Simulation summary

When the gas-phase reaction In(mmp) → In + mmp (mmp: 1-methoxy-2-methyl-2-propoxo) is calculated with a collision-limit estimate on PBE0-D3(BJ) (remark: not checked against measurements; spin-orbit coupling is treated only roughly), the log10 of an upper bound on the high-pressure rate constant in s⁻¹ (200 °C) is -21.6, the log10 of an upper bound on the high-pressure rate constant in s⁻¹ (300 °C) is -14.9 and the log10 of an upper bound on the high-pressure rate constant in s⁻¹ (400 °C) is -10.2.
When the gas-phase reaction Ga(SH)3 → Ga(SH)2 + SH is calculated with a collision-limit estimate on r2SCAN-D4//PBE0-D3(BJ) (remark: not checked against measurements), the log10 of an upper bound on the high-pressure rate constant in s⁻¹ (200 °C) is -18.1, the log10 of an upper bound on the high-pressure rate constant in s⁻¹ (300 °C) is -11.8 and the log10 of an upper bound on the high-pressure rate constant in s⁻¹ (400 °C) is -7.4.
When the gas-phase reaction Hf(MeCp)2Me(OMe) → Hf(MeCp)2Me + OMe is calculated with a collision-limit estimate on PBE0-D3(BJ) (remark: not checked against measurements), the log10 of an upper bound on the high-pressure rate constant in s⁻¹ (200 °C) is -27.1, the log10 of an upper bound on the high-pressure rate constant in s⁻¹ (300 °C) is -19.0 and the log10 of an upper bound on the high-pressure rate constant in s⁻¹ (400 °C) is -13.3.
We ran a collision-limit estimate on CCSD(T)//PBE0-D3(BJ) on the gas-phase reaction Zn(SiH3)Cl → ZnCl + SiH3 (remark: not checked against measurements) and found that its log10 of an upper bound on the high-pressure rate constant in s⁻¹ (200 °C) is -15.8, its log10 of an upper bound on the high-pressure rate constant in s⁻¹ (300 °C) is -9.9 and its log10 of an upper bound on the high-pressure rate constant in s⁻¹ (400 °C) is -5.8.
We ran a collision-limit estimate on ωB97M(2)//PBE0-D3(BJ) on the gas-phase reaction Sn(SiMe3)Cl3 → SnCl3 + SiMe3 (remark: not checked against measurements) and found that its log10 of an upper bound on the high-pressure rate constant in s⁻¹ (200 °C) is -15.2, its log10 of an upper bound on the high-pressure rate constant in s⁻¹ (300 °C) is -9.2 and its log10 of an upper bound on the high-pressure rate constant in s⁻¹ (400 °C) is -5.0.
When the gas-phase reaction Si(nBu)(NMe2)3 → Si(NMe2)3 + nBu is calculated with a collision-limit estimate on ωB97M-V//PBE0-D3(BJ) (remark: not checked against measurements), the log10 of an upper bound on the high-pressure rate constant in s⁻¹ (200 °C) is -20.8, the log10 of an upper bound on the high-pressure rate constant in s⁻¹ (300 °C) is -13.4 and the log10 of an upper bound on the high-pressure rate constant in s⁻¹ (400 °C) is -8.2.
We ran a collision-limit estimate on ωB97M-V//PBE0-D3(BJ) on the gas-phase reaction MnCp(CO)2(CNMe) → MnCp(CO)(CNMe) + CO (CNMe: methyl isocyanide) (remark: not checked against measurements; unsure, as CCSD(T) disagrees) and found that its log10 of an upper bound on the high-pressure rate constant in s⁻¹ (200 °C) is 1.3, its log10 of an upper bound on the high-pressure rate constant in s⁻¹ (300 °C) is 4.5 and its log10 of an upper bound on the high-pressure rate constant in s⁻¹ (400 °C) is 6.8.
When the gas-phase reaction Si(OMe)3(Me-amd) → Si(OMe)2(Me-amd) + OMe (Me-amd: N,N'-dimethylacetamidinato) is calculated with a collision-limit estimate on PBE0-D3(BJ) (remark: not checked against measurements), the log10 of an upper bound on the high-pressure rate constant in s⁻¹ (200 °C) is -27.7, the log10 of an upper bound on the high-pressure rate constant in s⁻¹ (300 °C) is -19.4 and the log10 of an upper bound on the high-pressure rate constant in s⁻¹ (400 °C) is -13.6.